Simulation summary

| Crystal | Theory | Shortest distance to an Ag atom at the bottom of the step [Å] | Bader charge at the foot of the step [e] | Absolute Hirshfeld spin moment at the foot of the step [μ_B] |
|---|---|---|---|---|
| isolated In adatom at a close-packed step edge of Ag(100) | r2SCAN+rVV10 | 2.85 | 0.35 | 0.00 |